Computed values

| Crystal | Symmetry | System | Functional | Remark | Enthalpy relative to the Fd-3m structure [meV/atom] |
|---|---|---|---|---|---|
| SiO2 | I41/amd | at 1.5 GPa | BKS (force field) | - | -255.5 |
| rutile titanium dioxide | P42/mnm | P = 4.5 GPa | PW91 | doubtful: it includes the strain energy of another functional's geometry | -382.8 |